DFT results

formula; space group; functional; result
RbAlF₄; P4/mbm; r²SCAN; "ε_∞ 2.02; frequency of the lowest-lying optic mode at the zone centre 48 cm⁻¹; maximum zone-center phonon frequency with LO-TO splitting 778 cm⁻¹"
TlMgSiTe₃; P3̄1m; r2SCAN+rVV10; volume per atom 32.2 Å3/atom
LiMnN; R3̄m; r²SCAN; "mass per unit volume 4.13 g/cm3; energy of cohesion 3.71 eV atom⁻¹"
TlAsF6; R-3; r2SCAN+rVV10; magnetic moment per atom 0.00 Bohr magnetons per atom